DFT results

NaSbSe2 in C2/c
functional: DFT-r2SCAN
ε_∞: 8.73
lowest Γ-point optical vibrational wavenumber: 48 cm^-1
highest Γ-point phonon frequency including LO–TO splitting: 220 cm^-1
average frequency of the IR-active modes: 70 cm^-1

orthorhombic LuPd2Ag2 in Cmmm, no. 65
functional: DFT-PBEsol
V/N: 16.8 Å^3/atom

tetragonal CaCu2Si2 in I4/mmm, no. 139
functional: r2SCAN+rVV10
K_0: 104 GPa
experiment: bulk modulus = 93 GPa

orthorhombic Ca11Bi2O11 in Pmna, no. 53
functional: rev-vdW-DF2
volumetric mass density: 4.55 g cm⁻³
signed distance to the hull of all other phases (positive above): 44 meV atom⁻¹
electronic density of states at the Fermi level N(E_F): 0.03 per eV per atom

Zr2Se3S3 in Pm
functional: DFT-HSE06
valence band complexity factor N_v*K* from HSE06: 2.5
m_h* in the lightest direction (HSE06): 0.20 m0
HSE06-calculated hole mass m_h along the highest-mass direction: 4.63 m0
smallest HSE06 direct gap between the top two valence bands near the band edge: 0.33 eV
assured N_v*K* for holes (HSE06): 2.5
assured valence-band density of states effective mass at the HSE06 level: 0.91 m0

tetragonal W2Tc3Al in P4/mmm, no. 123
functional: DFT-r2SCAN
K_0: 274 GPa

tetragonal iron thiosilicate in P-42m, no. 111
functional: DFT-r2SCAN
ΔE_f: -0.62 eV per atom

rhombohedral Rb7Na3Er4(IO3)F21 in R3m, no. 160
functional: r2SCAN+rVV10
volumetric mass density: 4.81 g cm⁻³
signed distance to the hull of all other phases (positive above): 43 meV atom⁻¹

cubic ZrRhSn in F-43m, no. 216
functional: DFT-r2SCAN
r2SCAN resistivity of a square wire of width 8 nm at 300 K: 122.9 μΩ-cm

cubic CaZn in Pm-3m, no. 221
functional: r2SCAN, harmonic
min ω_opt(Γ) (r2SCAN, < 0 if imaginary): 164 cm^-1
highest Γ-point phonon frequency without LO-TO splitting (r2SCAN): 164 cm^-1
lowest wavenumber of the cell-doubling phonons calculated with r2SCAN (negative if imaginary): 47 cm^-1
wavenumber of the largest imaginary mode at the r²SCAN level (written as negative, 0 if absent): 0 cm^-1
upper limit of the r2SCAN phonon spectrum: 198 cm^-1
first moment of the normalized r2SCAN phonon density of states: 122 cm^-1

tetragonal Hf2MoTe2 in I4/mmm, no. 139
functional: optB86b-vdW
V/N: 23.1 Å^3/atom

tetragonal Ta2S in P4/nmm, no. 129
functional: vdW-DF3-opt2
net magnetization: 0.00 μ_B/atom